DFT results

Formula; Space group; Case; Method; Remark; Result
Nb2TiC3; C2/m; neutral C vacancy (site 1 of 2), 36-atom cell; HSE06; -; DOS near E_F (about ±0.4 eV) 0.244 states/eV per atom
Al10Nb3Ti3; No. 65; neutral Ti-on-Al antisite (Ti_Al) (next to 8 Al and 4 Nb), 32-atom cell; rMS-RPBEl; -; DOS near E_F (about ±0.4 eV) 0.564 states/eV per atom
PtIrBaO6; No. 149; neutral Pt self-interstitial (Pt_i), 27-atom cell; PBEsol; doubtful: the moment doesn't fit the electron count, so bands are partly filled on this k-mesh; "DOS near E_F (about ±0.4 eV) 0.351 states/eV per atom; near-E_F spin polarization -33.53 %; total magnetic moment per cell 4.78 Bohr magnetons; highest spin moment of any atom 0.617 Bohr magnetons"
Rh6MoGe; No. 123; -; vdW-DF3-opt1; -; DOS near E_F (about ±0.4 eV) 0.706 states/eV per atom
Nb3B2; P4/mbm; Mn substituting for Nb (12-fold site), 4.17% Mn; SOGGA; -; DOS near E_F (about ±0.4 eV) 0.333 states/eV per atom
AgPt3Sr2Ge4; No. 21; -; r2SCAN; -; DOS near E_F (about ±0.4 eV) 0.427 states/eV per atom
Ti2SiGe3; No. 21; Si-site Al (Al_Si), 1 in 6; HSE12; -; DOS near E_F (about ±0.4 eV) 0.275 states/eV per atom
Pd3RhCa4; No. 123; neutral Rh vacancy defect (Vac_Rh), 32-atom cell; HSE06; -; DOS near E_F (about ±0.4 eV) 0.303 states/eV per atom
In2Ag7Au3; No. 156; neutral In vacancy defect (Vac_In) (next to 3 Ag, 3 Au and 6 In), 48-atom cell; HSE12s; -; DOS near E_F (about ±0.4 eV) 0.251 states/eV per atom
NiIr4; No. 166; -; WC; -; DOS near E_F (about ±0.4 eV) 1.163 states/eV per atom
Al4InPt3Ca2; No. 115; -; rev-vdW-DF2; -; DOS near E_F (about ±0.4 eV) 0.464 states/eV per atom
Sn4Si4CGe7; No. 6; -; PBEsol; -; DOS near E_F (about ±0.4 eV) 0.095 states/eV per atom
Al2Ga4N3AsP2; No. 146; -; r2SCAN-L; -; DOS near E_F (about ±0.4 eV) 0.074 states/eV per atom
GaFeMn2C; No. 123; neutral Fe-on-Ga antisite (Fe_Ga), 30-atom cell; r2SCAN+rVV10; -; "DOS near E_F (about ±0.4 eV) 0.466 states/eV per atom; near-E_F spin polarization -18.49 %; total magnetic moment per cell 53.51 Bohr magnetons; highest spin moment of any atom 3.131 Bohr magnetons"
Co3Ti2Si; No. 194; -; r2SCAN+rVV10; -; DOS near E_F (about ±0.4 eV) 0.957 states/eV per atom
Zn8Ag8TaSc15; No. 107; -; r2SCAN+SOC; -; DOS near E_F (about ±0.4 eV) 0.784 states/eV per atom